Formula & Symmetry & Case & Functional & Remark & Result \\
\hline
dithorium oxide phosphate & Cmce, #64 & point defect Va$_{\mathrm{O}}$, 4a (0, 0, 0) & r2SCAN with HSE06 band edges & - & trap level E$_{t}$ − E$_{v}$ (2+/1+) 3.54 eV; trap depth E$_{c}$ − E$_{t}$ (2+/1+) 3.41 eV; trap level E$_{t}$ − E$_{v}$ (1+/0) 5.39 eV; trap depth E$_{c}$ − E$_{t}$ (1+/0) 1.56 eV; trap level E$_{t}$ − E$_{v}$ (0/1-) 6.27 eV; trap depth E$_{c}$ − E$_{t}$ (0/1-) 0.68 eV \\
BaP$_{3}$ & C2/m, #12 & point defect Si$_{\mathrm{P}}$, Wyckoff position 4i (0.41, 0, 0.02) & DD-RSH-CAM & further charges may be stable & trap level E$_{t}$ − E$_{v}$ (1+/1-) 0.64 eV; trap depth E$_{c}$ − E$_{t}$ (1+/1-) 0.56 eV \\